Relaxed structures from a DFT study of interstitial O near the interface of Si2N2O on Si(001)

They can include metastable forms and reference structures, such as a clean host or a free molecule. Learned potentials proposed many of the starting structures, and made any amorphous part.

A periodic cell (H8N50O26Si161, charge +1, net moment 1 μB), relaxed in r2SCAN:
245
Lattice="11.5491 0 0 0 11.5491 0 -0.0578 0.2343 28.0609" pbc="T T T"
N 11.303 0.189 0.139
O 7.354 7.465 0.104
N 3.496 3.293 0.379
Si 6.576 11.419 0.613
Si 9.487 3.892 0.716
Si 1.35 0.289 0.852
Si 5.096 3.651 0.944
Si 5.889 7.598 0.866
Si 1.361 7.738 0.909
Si 9.697 0.07 0.959
Si 10.471 7.795 0.996
Si 2.077 3.986 1.161
Si 5.852 1.675 2.005
Si 1.892 9.787 2.035
Si 9.613 5.858 2.084
Si 5.967 9.62 2.091
Si 9.504 2.041 2.25
Si 5.571 5.691 2.206
Si 9.756 9.664 2.258
Si 1.624 2.006 2.367
Si 1.925 5.963 2.381
Si 3.81 1.645 3.258
Si 3.904 9.79 3.356
Si 7.633 5.815 3.453
Si 7.585 1.962 3.577
Si 11.467 5.78 3.601
Si 7.782 9.615 3.57
Si 0.093 9.747 3.618
Si 11.345 2.024 3.74
Si 3.827 6.108 3.706
O 4.123 3.162 3.809
Si 7.639 3.931 4.894
Si 7.683 7.707 4.921
Si 11.532 7.769 4.926
Si 3.865 8.021 4.938
Si 3.833 11.579 4.903
Si 7.7 11.576 4.917
Si 11.507 0.071 5.023
Si 11.47 3.946 5.044
Si 3.859 4.213 5.04
Si 1.923 0.089 6.299
Si 5.764 0.091 6.262
Si 1.901 3.933 6.304
Si 9.526 3.934 6.323
Si 5.781 4.021 6.347
Si 1.92 7.822 6.283
Si 5.775 7.85 6.311
Si 9.603 7.759 6.305
Si 9.575 11.599 6.344
Si 5.759 2.039 7.626
Si 1.934 5.868 7.637
Si 1.927 2.014 7.658
Si 9.581 2.005 7.67
Si 9.589 5.845 7.687
Si 5.767 5.919 7.702
Si 1.893 9.725 7.673
Si 9.578 9.684 7.697
Si 5.771 9.762 7.683
Si -0.018 2.018 8.997
Si 3.849 2.042 9.005
Si 7.66 2.026 9.023
Si 0.005 5.825 8.994
Si 3.826 5.846 9.033
Si 3.832 9.738 9.027
Si 11.526 9.712 9.034
Si 7.679 5.875 9.065
Si 7.666 9.746 9.071
Si 0.001 7.744 10.333
Si 3.827 7.781 10.346
Si -0.017 0.114 10.37
Si 3.838 0.142 10.374
Si 7.668 0.141 10.421
Si -0.002 3.916 10.399
Si 3.82 3.924 10.424
Si 7.667 3.924 10.422
Si 7.664 7.8 10.388
Si 9.621 0.128 11.74
Si 1.915 0.183 11.726
Si 5.727 7.741 11.72
Si 1.916 7.777 11.7
Si 9.626 7.754 11.663
Si 5.732 0.145 11.78
Si 1.896 3.915 11.817
Si 5.738 3.897 11.798
Si 9.619 3.909 11.768
Si 5.701 9.693 12.994
Si 9.633 9.68 12.962
Si 1.907 9.76 12.953
Si 5.753 5.829 13.121
Si 1.925 5.885 13.115
Si 9.579 5.873 13.065
Si 9.661 2.002 13.185
Si 1.893 2.013 13.262
Si 5.723 2.024 13.259
Si 7.676 9.552 14.217
Si 3.772 9.711 14.342
Si 0.012 9.844 14.291
Si 11.499 6.001 14.394
Si 7.737 1.952 14.534
Si 3.852 5.813 14.512
Si 7.683 5.783 14.477
Si 3.789 2 14.712
Si -0.026 2.055 14.697
Si 7.655 11.381 15.595
Si 3.778 7.814 15.718
Si 7.599 7.754 15.739
Si -0.02 8.006 15.665
Si 7.822 3.896 15.91
Si 0.004 4.199 15.851
Si 3.797 11.454 15.909
Si 11.439 11.512 15.942
Si 3.81 4.013 16.086
Si 9.563 8.228 16.908
Si 5.843 10.699 16.898
Si 1.856 7.871 17.087
Si 5.648 8.181 17.068
Si 5.896 3.675 17.233
Si 9.367 11.127 17.172
Si 9.741 4.423 17.326
Si 1.802 4.652 17.333
Si 1.823 11.113 17.265
O 9.288 1.019 17.993
N 1.692 6.311 18.028
N 1.901 9.451 17.977
N 9.103 9.595 18.046
N 6.087 2.2 18.261
H 10.092 3.355 18.285
O 5.315 7.269 18.431
O 1.498 3.51 18.489
Si 9.773 6.582 18.463
N 1.93 0.666 18.604
N 6.31 4.699 18.624
Si 6.156 0.502 18.727
N 8.258 7.154 19.076
Si 1.73 2.211 19.423
Si 5.5 5.979 19.427
Si 8.854 1.466 19.482
Si 6.646 3.269 19.507
Si 8.299 8.847 19.475
N 11.022 7.04 19.64
N 4.857 11.211 19.597
Si 3.317 0.344 19.713
Si 1.118 6.555 19.689
Si 1.653 9.453 19.687
N 7.504 0.48 19.864
H 7.908 6.672 19.9
O 6.815 9.385 19.917
N 3.377 2.053 19.96
N 8.247 3.023 19.964
N 4.106 5.136 19.997
O 0.073 9.65 20.021
N 2.108 7.91 20.339
O 10.132 1.17 20.433
N 2.517 10.627 20.6
Si 4.121 3.411 20.666
Si 10.846 8.396 20.72
Si 5.512 10.004 20.742
O 5.714 3.121 20.844
N 1.339 5.309 20.786
O 6.275 6.472 20.829
N 0.813 2.487 20.937
N 9.225 8.776 20.936
Si 2.999 5.47 21.247
N 4.729 8.583 21.428
Si 7.499 0.331 21.582
Si 10.849 2.065 21.587
Si 8.437 3.265 21.684
O 10.049 3.494 21.784
Si 1.342 3.898 21.792
Si 3.078 8.126 21.811
N 3.059 3.875 21.879
N 6.031 11.131 21.975
H 7.695 4.436 22.13
Si 5.908 7.444 22.111
O -0.021 8.184 22.181
Si 2.422 10.776 22.275
N 8.72 10.97 22.32
N 8.043 1.764 22.479
N 3.052 6.579 22.521
Si 8.682 9.286 22.475
O 3.612 0.192 22.687
N 7.165 8.473 22.743
O 1.074 11.415 22.84
N 2.599 9.26 22.989
Si 5.13 0.324 23.199
N 10.754 1.416 23.207
Si 9.142 0.706 23.395
N 5.171 2.033 23.381
H 6.051 2.53 23.424
N 0.807 4.253 23.442
N 5.379 6.377 23.467
H 6.782 8.818 23.625
Si 11.098 8.062 23.742
Si 0.815 1.08 23.884
O 7.938 6.046 23.871
N 10.529 6.486 23.938
N 9.729 9.109 23.902
N 2.202 2.116 23.962
Si 3.772 5.966 23.996
Si 3.877 2.598 24.305
N 3.496 4.306 24.449
Si 11.314 5.09 24.429
Si 6.519 5.951 24.619
Si 2.193 9.354 24.645
Si 1.891 3.668 24.676
Si 9.205 5.932 24.824
N 0.879 8.206 24.841
N 5.393 11.339 24.788
N 8.516 11.55 24.885
N 9.868 4.342 25.017
H 1.778 10.689 24.953
H 5.222 10.388 25.088
O 6.534 4.452 25.239
Si 9.198 10.015 25.264
O 0.567 0.712 25.446
N 3.205 6.775 25.414
O 3.452 9.289 25.743
O 6.426 7.095 25.784
N 0.664 5.522 25.883
Si 1.507 6.973 25.875
N 4.127 2.053 25.974
Si 5.411 0.94 26.056
N 6.853 1.93 26.149
O 8.07 9.176 26.1
O 8.914 6.673 26.244
O 10.418 10.467 26.247
Si 8.255 0.961 26.342
N 9.786 1.726 26.303
N 1.634 3.23 26.346
Si 9.756 3.419 26.442
Si 10.963 0.457 26.513
Si 6.862 3.599 26.607
Si 7.695 7.692 26.603
Si 3.547 7.935 26.653
Si 2.936 2.405 27.146
Si 0.794 4.407 27.268
N 8.363 3.862 27.365
N 1.983 7.662 27.394
O 5.463 11.578 27.416
O 5.779 4.208 27.606
H 10.009 8.185 27.647
N 10.782 3.961 27.7
O 4.708 8.006 27.742
O 2.396 0.977 27.773
N 8.167 11.778 27.963

A periodic cell (H8N50O26Si161), relaxed in r2SCAN:
245
Lattice="11.5491 0 0 0 11.5491 0 -0.0578 0.2343 28.0609" pbc="T T T"
N 11.286 0.209 0.146
O 7.343 7.484 0.096
N 3.469 3.336 0.352
Si 9.462 3.915 0.703
Si 6.517 11.476 0.663
Si 1.334 0.323 0.869
Si 5.074 3.697 0.909
Si 5.88 7.629 0.862
Si 1.323 7.788 0.886
Si 9.667 0.092 0.967
Si 10.44 7.83 0.97
Si 2.038 4.027 1.122
Si 1.886 9.814 2.04
Si 5.778 1.802 2.086
Si 9.586 5.887 2.052
Si 5.949 9.642 2.1
Si 9.473 2.059 2.228
Si 5.564 5.706 2.175
Si 1.861 5.998 2.328
Si 9.737 9.683 2.254
Si 1.576 2.077 2.358
Si 3.71 1.87 3.367
Si 7.623 5.823 3.445
Si 3.895 9.764 3.394
Si 7.583 1.985 3.589
Si 11.423 5.791 3.583
Si 3.769 5.962 3.627
Si 7.773 9.622 3.573
Si 0.079 9.754 3.612
Si 11.296 2.04 3.729
Si 3.487 3.86 4.649
Si 3.826 0.081 4.881
Si 7.695 3.942 4.885
Si 7.683 7.708 4.916
Si 11.524 7.772 4.914
Si 3.864 7.888 4.921
Si 7.697 11.585 4.914
Si 11.504 0.081 5.008
Si 11.344 3.955 5.023
O 4.589 3.686 5.824
Si 1.753 3.898 6.212
Si 1.925 0.081 6.287
Si 5.771 0.093 6.268
Si 1.92 7.789 6.268
Si 5.78 7.801 6.308
Si 9.605 7.752 6.304
Si 9.581 11.596 6.34
Si 9.498 3.934 6.372
Si 6.038 3.923 6.505
Si 1.957 2.018 7.62
Si 1.959 5.813 7.577
Si 1.909 9.705 7.649
Si 5.917 1.953 7.746
Si 9.62 1.985 7.689
Si 9.611 5.849 7.707
Si 5.839 5.896 7.727
Si 5.771 9.737 7.658
Si 9.586 9.678 7.692
Si 0.034 2.001 8.997
Si 3.895 2.042 8.976
Si 0.05 5.8 8.98
Si 3.852 5.804 8.995
Si -0.003 9.693 9.022
Si 3.841 9.719 9.016
Si 7.772 1.956 9.13
Si 7.727 5.866 9.109
Si 7.672 9.721 9.065
Si 0.031 7.723 10.323
Si 3.842 7.747 10.317
Si 0.011 0.093 10.37
Si 3.857 0.139 10.354
Si 0.026 3.9 10.4
Si 3.848 3.906 10.418
Si 7.687 7.792 10.411
Si 7.708 3.902 10.453
Si 7.717 11.622 10.481
Si 1.942 0.165 11.725
Si 5.733 7.724 11.712
Si 9.659 7.74 11.666
Si 1.943 7.759 11.694
Si 5.743 0.126 11.78
Si 1.923 3.9 11.817
Si 5.761 3.881 11.802
Si 9.657 3.894 11.789
Si 9.67 11.633 11.772
Si 9.676 9.646 12.992
Si 1.933 9.742 12.956
Si 5.709 9.674 12.992
Si 5.769 5.816 13.123
Si 1.946 5.873 13.117
Si 9.606 5.862 13.076
Si 9.688 1.978 13.197
Si 1.912 1.998 13.265
Si 5.741 2.009 13.263
Si 7.688 9.538 14.206
Si 3.793 9.697 14.347
Si 0.044 9.823 14.307
Si -0.027 5.993 14.401
Si 7.755 1.937 14.534
Si 3.871 5.802 14.514
Si 7.7 5.775 14.476
Si -0.005 2.04 14.704
Si 3.809 1.987 14.713
Si 7.673 11.364 15.594
Si 7.613 7.749 15.737
Si 3.793 7.802 15.725
Si 0.005 7.993 15.684
Si 7.836 3.886 15.911
Si 0.02 4.19 15.858
Si 3.811 11.444 15.914
Si 11.458 11.497 15.954
Si 3.82 4.005 16.089
Si 9.572 8.222 16.908
Si 5.859 10.69 16.895
Si 1.874 7.865 17.091
Si 5.664 8.175 17.066
Si 5.905 3.672 17.227
Si 9.377 11.119 17.168
Si 9.752 4.415 17.327
Si 1.814 4.645 17.334
Si 1.842 11.107 17.261
O 9.29 1.011 17.998
N 1.705 6.303 18.037
N 1.922 9.447 17.983
N 9.111 9.589 18.053
N 6.086 2.195 18.262
H 10.096 3.349 18.293
O 5.324 7.268 18.436
O 1.506 3.507 18.497
Si 9.774 6.579 18.462
N 1.94 0.662 18.606
N 6.311 4.695 18.626
Si 6.159 0.496 18.721
N 8.262 7.151 19.086
Si 1.735 2.205 19.423
Si 5.504 5.977 19.427
Si 8.852 1.46 19.482
Si 6.644 3.264 19.506
Si 8.302 8.846 19.473
N 11.024 7.045 19.642
N 4.861 11.209 19.599
Si 3.322 0.343 19.713
Si 1.118 6.556 19.683
Si 1.659 9.456 19.684
N 7.5 0.479 19.87
H 7.917 6.671 19.912
O 6.818 9.384 19.928
N 3.378 2.05 19.971
N 8.245 3.018 19.964
N 4.11 5.137 20.003
O 0.079 9.657 20.021
N 2.105 7.911 20.341
O 10.126 1.167 20.439
N 2.521 10.629 20.605
Si 4.12 3.412 20.669
Si 10.848 8.404 20.716
Si 5.511 10.007 20.744
O 5.714 3.121 20.847
N 1.337 5.311 20.782
O 6.274 6.472 20.834
N 0.809 2.485 20.936
N 9.228 8.785 20.938
Si 2.996 5.472 21.246
N 4.725 8.586 21.43
Si 7.488 0.338 21.585
Si 10.845 2.065 21.586
Si 8.433 3.268 21.68
O 10.045 3.494 21.782
Si 1.337 3.9 21.783
Si 3.072 8.129 21.809
N 3.054 3.877 21.878
N 6.021 11.136 21.985
H 7.695 4.442 22.123
Si 5.904 7.45 22.107
O -0.023 8.199 22.182
Si 2.415 10.779 22.277
N 8.71 10.978 22.326
N 8.032 1.772 22.483
N 3.042 6.582 22.52
Si 8.678 9.294 22.473
N 7.16 8.48 22.742
O 3.603 11.738 22.712
O 1.063 11.417 22.839
N 2.592 9.261 22.988
Si 5.123 0.324 23.214
N 10.743 1.42 23.209
Si 9.128 0.715 23.401
N 5.16 2.035 23.385
H 6.038 2.535 23.427
N 0.794 4.259 23.43
N 5.367 6.387 23.464
H 6.774 8.83 23.62
Si 11.089 8.075 23.739
Si 0.8 1.079 23.886
O 7.928 6.061 23.862
N 10.517 6.499 23.924
N 9.722 9.123 23.905
N 2.186 2.12 23.955
Si 3.761 5.973 23.993
Si 3.86 2.604 24.299
N 3.48 4.312 24.443
Si 11.301 5.101 24.412
Si 6.509 5.956 24.609
Si 2.186 9.363 24.641
Si 1.873 3.673 24.663
Si 9.195 5.945 24.815
N 0.867 8.221 24.839
N 5.381 11.346 24.811
H 1.776 10.7 24.949
N 8.496 11.561 24.89
N 9.854 4.352 25.003
H 5.186 10.4 25.112
O 6.526 4.449 25.207
Si 9.179 10.028 25.264
O 0.544 0.71 25.447
N 3.193 6.784 25.411
O 3.447 9.297 25.735
O 6.415 7.086 25.786
N 0.646 5.54 25.866
Si 1.494 6.986 25.869
N 4.1 2.068 25.969
Si 5.385 0.96 26.069
N 6.83 1.942 26.14
O 8.044 9.184 26.083
O 8.907 6.687 26.234
N 9.761 1.735 26.307
N 1.602 3.238 26.327
O 10.388 10.48 26.262
Si 8.226 0.971 26.354
Si 9.732 3.43 26.43
Si 10.943 0.469 26.524
Si 6.843 3.611 26.586
Si 7.683 7.699 26.597
Si 3.535 7.946 26.651
Si 2.909 2.429 27.139
Si 0.765 4.422 27.243
N 8.339 3.882 27.347
N 1.968 7.682 27.384
O 5.414 11.64 27.456
O 5.748 4.23 27.561
H 9.967 8.232 27.627
N 10.756 3.98 27.683
O 4.698 8.024 27.735
O 2.373 1.008 27.779
N 8.113 0.269 27.985

A periodic cell (H8N50O26Si161, charge -2), relaxed in r2SCAN:
245
Lattice="11.5491 0 0 0 11.5491 0 -0.0578 0.2343 28.0609" pbc="T T T"
O 7.349 7.418 0.111
N 11.32 0.225 0.17
N 3.48 3.322 0.341
Si 9.483 3.927 0.735
Si 6.523 11.436 0.684
Si 1.373 0.336 0.912
Si 5.09 3.695 0.906
Si 5.86 7.464 0.903
Si 1.356 7.797 0.899
Si 9.693 0.107 0.999
Si 10.487 7.852 0.972
Si 2.076 4.024 1.151
Si 5.811 1.752 2.054
Si 9.677 5.919 2.065
Si 5.976 9.565 2.09
Si 1.912 9.819 2.057
Si 9.522 2.071 2.262
Si 1.878 6.009 2.345
Si 9.755 9.69 2.272
Si 1.663 2.089 2.428
Si 5.61 5.544 2.368
Si 7.758 5.965 3.416
Si 3.928 9.786 3.387
Si 3.809 1.919 3.469
Si 7.606 1.967 3.565
Si 11.476 5.766 3.615
Si 7.779 9.643 3.588
Si 0.098 9.757 3.629
O 5.74 4.222 3.716
Si 3.743 6.049 3.66
Si 11.354 2.079 3.759
Si 4.147 3.957 4.678
Si 7.347 4.005 4.69
Si 3.832 0.07 4.883
Si 7.714 0.053 4.917
Si -0.006 7.77 4.926
Si 7.733 7.753 4.944
Si 3.853 7.953 4.929
Si 11.516 0.096 5.014
Si 11.469 3.959 5.112
Si 2.049 3.887 6.13
Si 9.4 3.936 6.199
Si 1.932 0.095 6.302
Si 5.764 0.076 6.261
Si 1.927 7.794 6.294
Si 5.78 7.793 6.292
Si 9.631 7.761 6.335
Si 9.588 0.07 6.35
Si 5.745 3.919 6.408
Si 1.922 2.054 7.614
Si 9.586 2.057 7.63
Si 1.951 5.778 7.56
Si 9.59 5.787 7.644
Si 5.765 1.979 7.684
Si 5.742 5.863 7.69
Si 1.895 9.716 7.661
Si 5.769 9.723 7.656
Si 9.598 9.696 7.7
Si 0.019 5.794 8.942
Si -0.016 2.012 8.971
Si 3.82 2.015 9.005
Si 7.691 1.999 9.028
Si 3.803 5.83 9.015
Si 7.681 5.846 9.032
Si -0.009 9.709 9.041
Si 3.832 9.72 9.019
Si 7.666 9.727 9.055
Si 0.01 7.711 10.303
Si 3.817 7.76 10.336
Si -0.012 0.118 10.363
Si 3.828 0.126 10.377
Si 7.677 0.118 10.42
Si 0.002 3.905 10.381
Si 3.819 3.91 10.414
Si 7.67 3.907 10.412
Si 7.66 7.771 10.365
Si 9.629 7.733 11.637
Si 9.627 0.104 11.738
Si 1.909 0.165 11.734
Si 5.723 7.728 11.703
Si 1.911 7.765 11.696
Si 5.731 0.131 11.772
Si 1.894 3.903 11.811
Si 5.738 3.885 11.788
Si 9.623 3.897 11.758
Si 1.901 9.743 12.962
Si 5.698 9.677 12.986
Si 9.637 9.654 12.956
Si 5.75 5.818 13.114
Si 1.923 5.874 13.114
Si 9.581 5.861 13.057
Si 9.662 1.986 13.178
Si 1.893 2.003 13.264
Si 5.724 2.014 13.255
Si 7.672 9.541 14.205
Si 3.774 9.699 14.339
Si 0.004 9.825 14.294
Si 11.495 5.991 14.392
Si 7.738 1.94 14.528
Si 3.853 5.803 14.509
Si 7.681 5.777 14.469
Si -0.03 2.042 14.695
Si 3.793 1.989 14.71
Si 7.662 11.367 15.595
Si 7.601 7.749 15.735
Si 3.778 7.805 15.723
Si -0.02 7.994 15.675
Si 7.822 3.889 15.906
Si 0.003 4.19 15.854
Si 3.798 11.444 15.912
Si 11.439 11.497 15.948
Si 3.809 4.006 16.089
Si 9.557 8.22 16.913
Si 5.848 10.692 16.896
Si 1.855 7.865 17.084
Si 5.651 8.175 17.064
Si 5.897 3.671 17.227
Si 9.366 11.119 17.17
Si 9.738 4.418 17.326
Si 1.8 4.643 17.331
Si 1.828 11.108 17.259
O 9.285 1.009 18.006
N 1.689 6.302 18.037
N 1.906 9.446 17.984
N 9.101 9.589 18.061
N 6.084 2.192 18.267
H 10.077 3.354 18.295
O 5.317 7.265 18.437
O 1.493 3.506 18.499
Si 9.768 6.58 18.467
N 1.929 0.662 18.608
N 6.309 4.693 18.629
Si 6.155 0.492 18.727
N 8.259 7.151 19.1
Si 1.726 2.205 19.426
Si 5.5 5.975 19.428
Si 8.849 1.457 19.491
Si 6.641 3.262 19.508
Si 8.299 8.847 19.484
N 4.855 11.209 19.607
Si 3.314 0.34 19.714
Si 1.113 6.552 19.688
N 11.018 7.042 19.652
Si 1.653 9.451 19.686
N 7.498 0.474 19.878
H 7.915 6.672 19.927
O 6.814 9.381 19.938
N 3.372 2.049 19.969
N 8.24 3.013 19.974
N 4.106 5.133 20.001
O 0.073 9.652 20.029
N 2.103 7.908 20.344
O 10.124 1.165 20.447
N 2.513 10.626 20.605
Si 4.116 3.408 20.671
Si 10.843 8.399 20.729
O 5.71 3.119 20.847
N 1.334 5.309 20.788
O 6.269 6.471 20.834
Si 5.509 10.007 20.754
N 0.804 2.486 20.942
N 9.224 8.786 20.95
Si 2.994 5.468 21.248
N 4.725 8.583 21.435
Si 7.492 0.331 21.597
Si 10.843 2.061 21.6
Si 8.427 3.259 21.693
O 10.04 3.49 21.789
Si 1.336 3.897 21.797
Si 3.073 8.124 21.814
N 3.053 3.874 21.878
N 6.023 11.133 21.988
H 7.687 4.433 22.13
Si 5.904 7.443 22.116
O -0.027 8.198 22.192
Si 2.412 10.775 22.281
N 8.713 10.973 22.34
N 8.033 1.764 22.494
N 3.053 6.576 22.521
Si 8.681 9.289 22.494
O 3.606 11.733 22.699
N 7.164 8.468 22.753
O 1.065 11.422 22.839
N 2.587 9.257 22.987
Si 5.123 0.326 23.217
N 10.744 1.415 23.218
Si 9.128 0.707 23.425
N 5.152 2.038 23.376
N 0.798 4.255 23.438
H 6.034 2.525 23.465
N 5.379 6.37 23.462
H 6.812 8.756 23.668
O 7.947 6.052 23.85
Si 11.093 8.069 23.756
Si 0.804 1.078 23.9
N 10.528 6.491 23.933
N 9.725 9.118 23.922
N 2.187 2.119 23.957
Si 3.771 5.964 24.002
Si 3.861 2.592 24.318
N 3.485 4.304 24.446
Si 11.313 5.097 24.433
Si 6.53 5.946 24.608
Si 2.194 9.354 24.649
Si 1.876 3.672 24.683
Si 9.203 5.934 24.821
N 0.877 8.212 24.845
N 5.393 11.35 24.803
H 1.779 10.693 24.943
N 8.505 11.555 24.91
N 9.867 4.345 25.015
H 5.242 10.396 25.102
O 6.562 4.439 25.199
Si 9.19 10.024 25.296
N 3.208 6.786 25.404
O 0.552 0.7 25.454
O 3.46 9.293 25.725
O 6.439 7.092 25.762
N 0.677 5.525 25.87
Si 1.516 6.981 25.883
N 4.108 2.046 25.973
Si 5.405 0.947 26.084
N 6.845 1.938 26.145
O 8.06 9.171 26.11
O 8.916 6.679 26.232
N 9.779 1.733 26.315
N 1.607 3.223 26.336
O 10.408 10.484 26.277
Si 8.243 0.97 26.388
Si 9.743 3.429 26.454
Si 10.966 0.474 26.556
Si 6.856 3.61 26.6
Si 7.688 7.683 26.626
Si 3.562 7.945 26.656
Si 2.921 2.419 27.156
Si 0.787 4.411 27.273
N 8.35 3.881 27.365
N 1.993 7.685 27.384
O 5.455 11.588 27.434
O 5.731 4.232 27.527
H 10 8.232 27.628
N 10.77 3.987 27.692
O 4.743 8.017 27.705
O 2.389 0.995 27.785
N 8.141 0.266 28.004

A periodic cell (H8N50O26Si161, charge -2), relaxed in r2SCAN:
245
Lattice="11.5491 0 0 0 11.5491 0 -0.0578 0.2343 28.0609" pbc="T T T"
N 11.301 0.197 0.133
O 7.351 7.469 0.095
N 3.495 3.298 0.358
Si 6.572 11.425 0.624
Si 9.485 3.897 0.728
Si 1.349 0.291 0.857
Si 5.095 3.657 0.94
Si 5.888 7.604 0.875
Si 1.348 7.745 0.908
Si 9.693 0.073 0.97
Si 10.472 7.797 0.99
Si 2.081 3.992 1.163
Si 5.858 1.692 2
Si 1.885 9.791 2.029
Si 9.618 5.861 2.073
Si 5.961 9.628 2.088
Si 9.511 2.045 2.244
Si 5.571 5.692 2.197
Si 9.746 9.663 2.252
Si 1.625 2.017 2.361
Si 1.921 5.973 2.371
Si 3.813 1.647 3.253
Si 3.898 9.794 3.349
Si 7.634 5.823 3.436
Si 7.589 1.973 3.569
Si 11.466 5.789 3.594
Si 7.778 9.62 3.568
Si 0.085 9.747 3.614
Si 11.347 2.024 3.732
Si 3.821 6.115 3.696
O 4.136 3.164 3.807
Si 7.642 3.941 4.884
Si 7.676 7.71 4.918
Si 11.529 7.775 4.929
Si 3.87 8.025 4.935
Si 3.827 11.582 4.895
Si 7.696 11.586 4.911
Si 11.504 0.073 5.017
Si 11.469 3.948 5.031
Si 3.86 4.222 5.035
Si 1.921 0.091 6.295
Si 5.76 0.095 6.258
Si 9.572 0.056 6.339
Si 1.9 3.938 6.292
Si 9.527 3.939 6.318
Si 5.782 4.025 6.339
Si 1.924 7.823 6.278
Si 5.774 7.847 6.314
Si 9.598 7.766 6.302
Si 1.925 2.021 7.649
Si 5.757 2.043 7.615
Si 1.939 5.872 7.626
Si 9.581 2.01 7.662
Si 5.77 5.921 7.698
Si 9.588 5.85 7.677
Si 1.897 9.728 7.662
Si 9.572 9.688 7.682
Si 5.767 9.763 7.672
Si -0.018 2.022 8.998
Si 3.848 2.046 9.001
Si 7.659 2.026 9.019
Si 0.005 5.832 8.989
Si 3.825 5.845 9.03
Si 3.832 9.738 9.025
Si 11.525 9.715 9.023
Si 7.681 5.871 9.062
Si 7.665 9.745 9.063
Si 0.003 7.752 10.333
Si 3.83 7.781 10.345
Si -0.014 0.116 10.37
Si 3.838 0.144 10.371
Si 7.667 0.139 10.417
Si 0 3.924 10.4
Si 3.821 3.925 10.426
Si 7.67 3.923 10.422
Si 7.664 7.798 10.385
Si 9.62 0.126 11.731
Si 1.917 0.186 11.724
Si 5.727 7.738 11.714
Si 1.918 7.779 11.7
Si 9.626 7.755 11.661
Si 5.734 0.146 11.769
Si 1.897 3.918 11.812
Si 5.74 3.894 11.791
Si 9.619 3.907 11.762
Si 5.701 9.693 12.987
Si 9.633 9.681 12.962
Si 1.911 9.765 12.957
Si 5.754 5.826 13.118
Si 1.931 5.886 13.115
Si 9.584 5.871 13.064
Si 9.666 2.001 13.18
Si 1.894 2.016 13.262
Si 5.727 2.024 13.254
Si 7.67 9.559 14.213
Si 3.78 9.711 14.344
Si 0.01 9.839 14.289
Si 11.505 5.995 14.396
Si 7.74 1.953 14.532
Si 3.858 5.812 14.516
Si 7.685 5.786 14.477
Si -0.026 2.049 14.701
Si 3.796 2.001 14.714
Si 7.662 11.387 15.597
Si 3.786 7.815 15.721
Si 7.601 7.76 15.734
Si -0.013 8.001 15.665
Si 7.83 3.897 15.907
Si 0.015 4.188 15.853
Si 3.802 11.46 15.911
Si 11.446 11.504 15.946
Si 3.813 4.015 16.087
Si 9.565 8.228 16.9
Si 5.847 10.697 16.888
Si 1.862 7.871 17.076
Si 5.655 8.189 17.063
Si 5.9 3.673 17.215
Si 9.372 11.126 17.158
Si 9.747 4.427 17.315
Si 1.811 4.651 17.319
Si 1.832 11.113 17.251
O 9.296 1.017 18
N 1.697 6.309 18.034
N 1.912 9.452 17.983
N 9.106 9.597 18.055
N 6.087 2.197 18.267
H 10.081 3.37 18.297
O 5.321 7.272 18.438
O 1.51 3.52 18.501
Si 9.774 6.585 18.452
N 1.933 0.665 18.608
N 6.311 4.696 18.626
Si 6.157 0.497 18.714
N 8.263 7.154 19.087
Si 1.736 2.212 19.415
Si 5.505 5.979 19.419
Si 8.852 1.464 19.478
Si 6.643 3.267 19.502
Si 8.304 8.85 19.467
N 11.024 7.045 19.644
N 4.86 11.214 19.604
Si 3.318 0.345 19.708
Si 1.118 6.556 19.678
Si 1.659 9.454 19.68
N 7.503 0.478 19.867
H 7.923 6.673 19.915
O 6.822 9.384 19.938
N 3.378 2.052 19.97
N 8.242 3.018 19.968
N 4.111 5.139 20.001
O 0.082 9.658 20.034
N 2.109 7.912 20.343
O 10.126 1.173 20.44
N 2.522 10.627 20.603
Si 4.122 3.415 20.664
Si 10.85 8.398 20.717
Si 5.513 10.01 20.741
O 5.715 3.125 20.848
N 1.338 5.316 20.788
O 6.272 6.471 20.832
N 0.811 2.491 20.937
N 9.23 8.782 20.936
Si 2.998 5.474 21.243
N 4.73 8.588 21.434
Si 7.497 0.333 21.579
Si 10.849 2.07 21.585
Si 8.432 3.263 21.681
O 10.044 3.496 21.787
Si 1.343 3.903 21.787
Si 3.077 8.129 21.807
N 3.059 3.88 21.877
N 6.031 11.134 21.98
H 7.693 4.434 22.129
Si 5.909 7.447 22.107
O -0.02 8.187 22.183
Si 2.421 10.776 22.274
N 8.719 10.973 22.321
N 8.038 1.766 22.483
N 3.054 6.581 22.52
Si 8.684 9.288 22.47
N 7.171 8.467 22.747
O 3.61 11.737 22.701
O 1.073 11.42 22.839
N 2.595 9.26 22.989
Si 5.13 0.327 23.201
N 10.751 1.419 23.205
Si 9.137 0.709 23.397
N 5.163 2.037 23.378
H 6.042 2.534 23.425
N 0.805 4.256 23.437
N 5.38 6.377 23.464
Si 11.097 8.064 23.741
H 6.81 8.777 23.651
Si 0.811 1.084 23.883
O 7.94 6.042 23.863
N 10.528 6.489 23.934
N 9.729 9.113 23.9
N 2.196 2.123 23.957
Si 3.773 5.969 23.993
Si 3.869 2.599 24.306
N 3.492 4.309 24.447
Si 11.315 5.093 24.426
Si 6.521 5.949 24.613
Si 2.191 9.352 24.645
Si 1.884 3.675 24.68
Si 9.205 5.931 24.819
N 0.878 8.204 24.84
N 5.397 11.345 24.789
H 1.766 10.685 24.95
N 8.51 11.553 24.882
N 9.87 4.344 25.009
H 5.232 10.394 25.088
O 6.533 4.45 25.228
Si 9.195 10.022 25.262
O 0.562 0.711 25.441
N 3.209 6.783 25.406
O 3.451 9.293 25.737
O 6.433 7.097 25.771
N 0.675 5.517 25.872
Si 1.512 6.973 25.877
N 4.119 2.051 25.968
Si 5.411 0.946 26.059
N 6.851 1.935 26.136
O 8.066 9.176 26.085
O 8.914 6.676 26.234
O 10.419 10.472 26.236
Si 8.252 0.966 26.347
N 9.784 1.731 26.286
N 1.626 3.226 26.34
Si 9.752 3.424 26.441
Si 10.96 0.464 26.518
Si 6.861 3.603 26.605
Si 7.696 7.694 26.604
Si 3.548 7.941 26.655
Si 2.93 2.405 27.148
Si 0.794 4.405 27.275
N 8.36 3.868 27.354
N 1.986 7.665 27.387
O 5.464 11.584 27.413
O 5.767 4.211 27.587
H 9.996 8.199 27.644
N 10.777 3.969 27.688
O 4.721 8.015 27.724
O 2.388 0.973 27.758
N 8.164 0.236 27.954
